Computed values

Cu<sub>8</sub>Ge (I4/mmm), under biaxial strain of -1% in the (001) plane / PBEsol / computed energy gap 0.00 eV
Ca<sub>2</sub>PI (P3m1) / PBEsol (remark: doubtful) / direction-averaged hole mass m<sub>h</sub> (harmonic mean) 1.135 m0
La<sub>2</sub>PbI<sub>2</sub> (R-3m), under biaxial strain of +1% in the (001) plane / vdW-DF3-opt1 / conduction-band effective mass 0.34 m0
MgZn<sub>4</sub>S<sub>4</sub>Se (Imm2) / PBEsol / θ<sub>D</sub> from the mean sound velocity 325.6 K